Calculated properties

Formula	Space group	Theory	Result
K7 Nb1 O24 S6	R-3	r2SCAN meta-GGA	electrons per atom (filled shells, O 2p) 4.9; band centre from the valence band top (filled shells, O 2p) -2.59 eV
H8 K5 Mn1	Cmmm	r2SCAN meta-GGA	electron mass (along a) 1.9 m_e; electron mass (along b) 2.1 m_e; electron mass (along c) 14 m_e